Calculated properties

compound  space group  functional  remark  formation energy [eV per atom]
CSiTiW  R3m  PW91  doubtful: it includes the strain energy of another functional's geometry  -0.38
cobalt zinc oxide (CoZnO2)  Cm  LDA  doubtful: it includes the strain energy of another functional's geometry  -1.17
AgCuClBr  P3m1  PBE  doubtful: it includes the strain energy of another functional's geometry  -0.47
lithium iridate (Li2IrO3)  C2/m  LDA  doubtful: it includes the strain energy of another functional's geometry  -1.28
N6SiZr5  C2/m  LDA  -  -2.05
Mg3PH3  Pm-3m  PBEsol  -  -0.14
MoS2Se6Ti3  P3m1  LDA  doubtful: it includes the strain energy of another functional's geometry  -1.00
O8Si2TiZr  I-4m2  RPBE  doubtful: it includes the strain energy of another functional's geometry  -2.67